Simulation summary

[HSE] O-site F dopant in a-InGaZnO₄ (270 K/ps quench), mean over 3 sites with 1 In + 1 Ga + 2 Zn around the replaced O (remark: a learned potential made the glass; not checked against measurements; some of its traps are shallow in r2SCAN, and may ionise in a larger cell): transition level below conduction band (+1/-1) = -0.66 eV